crystal & case & functional & remark & s-like net spin within the atom's PAW radius [electrons] & p-orbital spin population in the atom's PAW sphere [electrons] \\
\hline
amorphous InGaZnO4 (cooled at 270 K/ps) & O atom (neighbours Ga at 1.92 Å (which has 6 O), In at 2.05 Å (5 O), Zn at 2.10 Å (5 O), In at 2.34 Å (5 O); 3.54 Å from the defect) at an O vacancy (charge +1; the missing O was bonded to 3 In and 1 Ga; nearest metals In at 2.1 Å, In at 2.3 Å, Ga at 2.7 Å, In at 2.8 Å and In at 3.6 Å) & HSE06 on r2SCAN geometries & a learned potential made the glass; it may ionize in a larger cell; this form is never the stable one in HSE06 & 0.006 & 0.039 \\